According to HSE, AuZnGe in #216 has a calculated band gap of 0.00 eV. According to GGA-PBEsol, Cs2Hg2Br2I3Cl in #6 has an electron effective mass of 0.55 m_e. At the PET-OMat-S+D3(BJ) (machine-learned potential) level, ordered Mg0.4Zn0.6O in #119 (biaxial ε_∥ = -3%, (001) plane) shows a volume of 11.8 Å³/atom. According to r2SCAN+D3(BJ), TiSeHI in R3m has an electron effective mass of 1.08 m_e.